- TiSi₅O₁₂ (C2): DFT (r2SCAN) K_0 34 GPa
- Ca3Cu2Ga9 (Immm): DFT (r2SCAN) K_0 68 GPa
- half-Heusler LiZnAs: DFT (r2SCAN) K_0 61 GPa
- zircon-type ScPO₄ (I4₁/amd): DFT (r2SCAN) K_0 171 GPa
- Zr₂MnFeSi₂ (Pmc2₁): DFT (r2SCAN) K_0 137 GPa
- RaAl3 (Cmcm), no spin: DFT (r2SCAN) K_0 44 GPa
- Ca₇MgMn₁₅BeP₁₆ (P1): DFT (r2SCAN) K_0 66 GPa
- Cs₈Sn₇MoI₈O₄₈ (C2): DFT (r2SCAN) K_0 49 GPa
- Zr₃Nb₂Ga₃B (P6₃/mcm): DFT (r2SCAN) K_0 144 GPa
- SrLa3Si4 (Imm2): r2SCAN+rVV10 K_0 66 GPa
- NaSnP (P6₃mc): DFT (r2SCAN) K_0 34 GPa
- Tm₃YS₆ (R3): DFT (r2SCAN) K_0 81 GPa
- SrNdGaO₄ (Pnma): DFT (r2SCAN) K_0 115 GPa
- FeSn₂(CN)₆ (P3̄): r2SCAN+rVV10 K_0 23 GPa
- kullerudite (NiSe₂): r2SCAN+rVV10 K_0 82 GPa
- Y₂BiO (P4/nmm): DFT (r2SCAN) K_0 86 GPa
- Mo3Ir3Si (P63/m): r2SCAN+rVV10 K_0 311 GPa
- Cs₁₆Li₁₆Co₇O₂₈(PO₄) (P1): r2SCAN+U K_0 41 GPa
- ThCo2Si2 (I4/mmm): DFT (r2SCAN) K_0 157 GPa
- Ba₄Cu₃O₆(CO₃) (Imm2): r2SCAN+U K_0 100 GPa
- Ba₃Ti₂O₅Br₂ (I4/mmm): r2SCAN+rVV10 K_0 64 GPa
- GdAgHg₂₂Cd₈S₃₂ (P4̄2m): r2SCAN+rVV10 K_0 61 GPa
- Ca₈Mn₁₅CoP₁₆ (P1): DFT (r2SCAN) K_0 65 GPa
- Ni3Au2Al4 (I4/mmm): DFT (r2SCAN) K_0 161 GPa